Simulation summary

DD-PBE0 on HSE06 geometries predicts that interstitial Zr in diamond cubic Si (Fd-3m) (charge +2, spin 1, about C3v symmetry, nucleus: Si with 4 Si at 2.34 to 2.46 Å and 1 Zr at 2.85 Å, 2.85 Å from the atom with the most spin, mean of 3 alike) (remark: the isotropic part lacks core polarization) has an isotropic ²⁹Si hyperfine coupling a of -3.26 MHz and an axial ²⁹Si hyperfine coupling b (A∥ = a + 2b) of -6.30 MHz.